DFT results

| Compound | Space group | System | Method | Remark | Result |
|---|---|---|---|---|---|
| Ir6NiRu | Cmmm, no. 65 | -1.2% isotropic strain within the (001) plane | GGA-PBEsol | - | energy relative to the unstrained cell 9.710 meV/atom; mean in-plane stress, positive in tension -9.462 GPa |
| AgCu | P4/mmm, no. 123 | under uniaxial strain of +2% in the [100] direction | PET-OMAD-S (machine-learned potential) | - | energy relative to the unstrained cell 0.885 meV/atom; uniaxial stress, positive in tension 0.812 GPa |
| diiron silicide | P-3m1, no. 164 | +1% biaxial strain in (0001), no Poisson relaxation | DFT-LDA | - | energy relative to the unstrained cell 4.146 meV/atom; mean in-plane stress, positive in tension 6.415 GPa |
| As4Bi4GaIn7 | Pm, no. 6 | under uniaxial strain of +0.5% in the [010] direction | r²SCAN | - | energy relative to the unstrained cell 0.141 meV/atom; uniaxial stress, positive in tension 0.278 GPa |
| IrMn3 | I4/mmm, no. 139 | +1.2% isotropic strain within the (001) plane | MACE-MPA-0 (machine-learned potential) | - | energy relative to the unstrained cell 2.280 meV/atom; mean in-plane stress, positive in tension 2.342 GPa |
| Al4SiSnTe2 | I-4, no. 82 | +2% isotropic strain within the (001) plane | PET-OMAD-S+D3(BJ) (machine-learned potential) | - | energy relative to the unstrained cell 4.731 meV/atom; mean in-plane stress, positive in tension 1.361 GPa |
| Ge3SnSe2Te2 | P4mm | +0.8% uniaxial strain along [110] | PET-OMat-S (machine-learned potential) | - | energy relative to the unstrained cell 0.536 meV/atom; uniaxial stress, positive in tension 0.835 GPa |
| AlMn3Ta2 | Cmmm, no. 65 | -2.4% isotropic strain within the (001) plane | MACE-MPA-0 (machine-learned potential) | - | energy relative to the unstrained cell 18.80 meV/atom; mean in-plane stress, positive in tension -9.064 GPa |
| ordered Hf0.2Ti0.8N | I4/mmm, no. 139 | under uniaxial strain of +0.75% in the [110] direction | PET-MAD-S 1.6 (machine-learned potential) | - | energy relative to the unstrained cell 0.863 meV/atom; uniaxial stress, positive in tension 3.658 GPa |
| W4ReMo3Sn4 | Amm2 | +0.75% biaxial strain in the (100) plane | PET-MAD-S 1.6 (machine-learned potential) | - | energy relative to the unstrained cell 1.352 meV/atom; mean in-plane stress, positive in tension 1.570 GPa |
| Zr3InN | Pm-3m | -1% uniaxial strain along [001] | r²SCAN | doubtful | energy relative to the unstrained cell -1.842 meV/atom |
| tetragonal perovskite potassium metaniobate | - | shear strain of +5.4% between the [110] and [001] directions | vdW-DF2 | - | energy relative to the unstrained cell 7.218 meV/atom; shear stress 3.723 GPa |